Simulation summary

Crystal; Symmetry; System; Functional; Remark; Result
calcium silver sulfide (CaAg₂S₂); P3̄m1; at 20 GPa; HSE03; -; "onset of strong absorption (10 per μm) 3.856 eV; reflectance at 589 nm 23.21 %; refractive index at 589 nm 2.858; extinction coefficient at 589 nm 0.062; refractive index at 193 nm 2.392; extinction coefficient at 193 nm 1.738"
europium nickel antimonide (EuNi₄Sb₂); P4₂/mnm; -; HSE12s; doubtful: it includes the strain energy of another functional's geometry; energy relative to the R-3m structure -110.1 meV/atom
intermetallic Fe₄Co₂PdNi; P4mm; at 6 GPa; LDA; -; "density of states within about 0.2 eV of the Fermi level 0.971 states/eV per atom; spin polarisation near the Fermi level -66.82 %; largest spin moment on one atom 2.712 μB"
cesium manganese osmium oxide (CsMnOsO₆); P3̄1m; -; LDA; -; magnetic moment 0.18 μB per atom
intermetallic Ir₄CuNi₃; P1̄; -; TM; -; density of states within about 0.4 eV of the Fermi level 1.286 states/eV per atom
AlBr₂I; C2/m; -; vdW-DF; -; formation energy -1.31 eV per atom
Co4ZnIn3; P4/mmm; -; r²SCAN; -; "elastic constant C33 231.3 GPa; elastic constant C44 99.38 GPa; Poisson's ratio (Hill average) 0.293; longitudinal speed of sound in a polycrystal 5.205 km/s; transverse speed of sound in a polycrystal 2.814 km/s; elastic Debye temperature 389.3 K"
PSeCl; P2₁/m; on the lattice of AsSeCl; rev-vdW-DF2; -; "onset of strong absorption (10 per μm) 1.932 eV; reflectance at 589 nm 39.15 %; refractive index at 589 nm 4.186; extinction coefficient at 589 nm 0.789; refractive index at 193 nm 1.034; extinction coefficient at 193 nm 1.606"